First-principles data

Compound & Theory & Remark & Result \\
\hline
cubic Co(100)/tetragonal ZrO$_2$(001) & r²SCAN+rVV10 with HSE06 band edges & this method failed a lab check: a barrier's change between two metals on one substrate & electron barrier 1.33 eV; hole barrier 4.36 eV \\
F-43m GaP(100) on P4/nmm WO3(001) & r²SCAN+rVV10 & - & work of separation 1.18 J/m²; shortest distance across 1.91 Å; interface dipole -0.17 eV \\
ScRh$_3$ on a GaN(10$\bar{1}$0) substrate & DFT (r2SCAN) & - & interface energy 1.20 J/m² \\
P6/mmm ThNi2(10-11) on Pmn21 Cu2CdSiSe4(010) & r²SCAN+rVV10 & this method failed a lab check: work of separation & work of separation 1.43 J/m² \\
hexagonal NbGe$_2$(10$\bar{1}$0)/cubic SiGe(110) & r²SCAN+rVV10 with HSE06 band edges & this method failed a lab check: a barrier's change between two metals on one substrate & electron barrier 0.85 eV; hole barrier 0.16 eV \\
W(111) (Pm$\bar{3}$n)/rhombohedral InSe(0001) junction & r²SCAN+rVV10 & this method failed a lab check: work of separation & work of separation 2.21 J/m² \\
GaN/a-Al$_{0.8}$Ge$_{0.2}$O$_{1.6}$ interface & r²SCAN with hybrid band edges & a learned potential made the glass; this method failed a lab check: barrier for electrons & electron barrier 2.362 eV \\
cubic RuAl(110)/hexagonal CuI(10$\bar{1}$0) junction & r²SCAN+rVV10 & this method failed a lab check: work of separation & work of separation 1.58 J/m² \\
trigonal CaMg$_2$As$_2$(10$\bar{1}$1)/tetragonal Bi$_2$O$_2$Te(103) junction & r²SCAN+rVV10 & - & work of separation 1.11 J/m²; shortest distance across 1.94 Å; interface dipole -0.61 eV \\
In0.375Al0.3125Ga0.3125As/In0.6875Al0.3125As0.6875P0.3125 on InP(001) & HSE06+SOC & - & electron barrier from the first layer into the second 0.055 eV; hole barrier from the first layer into the second 0.127 eV; theoretical first layer's gap 1.127 eV; theoretical second layer's gap 1.308 eV \\
I-42d ZnSnP2(101) on I-42d AgInS2(101), fit 2 & r²SCAN+rVV10 & this method missed its lab check & valence offset (film less substrate) 0.40 eV; conduction offset (film less substrate) 0.89 eV \\
Y$_5$Sn$_3$ on an AlGaSb$_2$(001) substrate & r²SCAN with HSE06 band edges & this method failed its lab check & electron barrier 0.39 eV; hole barrier 0.46 eV \\
Re(0001) on PtSi(111) (MnP structure) & r²SCAN+rVV10 & - & work of separation 3.81 J/m²; work of adhesion (at most twice the metal's surface energy) 3.81 J/m²; contact angle 79 degrees; spacing 1.90 Å \\
Pnnm CrB4(001) on F-43m GaSb(110) & r²SCAN+rVV10 & this method failed a lab check: work of separation & work of separation 1.79 J/m² \\
IrSi on a Si(001) substrate, with interfacial Ag & DFT (r2SCAN) & - & interface energy 1.27 J/m² \\
cubic PtAl(100)/cubic MgAg(100) junction & r²SCAN+rVV10 & - & work of separation 2.20 J/m²; shortest distance across 2.52 Å; contact potential 0.35 eV \\
crystalline Ir3Ni on amorphous HfO2 with 4.5 O/nm² between them & DFT (r2SCAN) & a learned potential made the glass & work function of the parted electrode 6.158 eV; unrelaxed work of separation 1.679 J/m² \\
orthorhombic Ca$_2$Ge(011) grown on tetragonal CuGaS$_2$(110) & r²SCAN+rVV10 with HSE06 band edges & - & valence offset (film less substrate) 1.65 eV; conduction offset (film less substrate) 0.16 eV \\
ScPd$_2$Ga on an InAlP$_2$(001) substrate & DFT (r2SCAN) & - & interface energy 0.45 J/m² \\
tetragonal TaO$_2$(110)/monoclinic BiSe$_2$(10$\bar{1}$) junction & r²SCAN+rVV10 & this method failed a lab check: work of separation & work of separation 1.16 J/m² \\
polar orthorhombic hafnia-type HfO$_2$(110) with a Cu(001) overlayer & r²SCAN+rVV10 with HSE06 band edges & - & electron barrier 2.69 eV \\
ML WS$_2$/a-Si$_{0.9}$Y$_{0.1}$O$_{1.95}$ interface & r²SCAN with hybrid band edges & a learned potential made the glass; this method failed its lab check & electron barrier 2.53 eV; hole barrier 4.235 eV \\
hexagonal Ti(0001)/monoclinic MnPS$_3$(001) & r²SCAN+rVV10 with HSE06 band edges & this method failed a lab check: a barrier's change between two metals on one substrate & electron barrier 1.34 eV; hole barrier 1.65 eV \\
SrF$_2$(111) with a Cu(001) overlayer & r²SCAN+rVV10 with HSE06 band edges & - & electron barrier 3.38 eV \\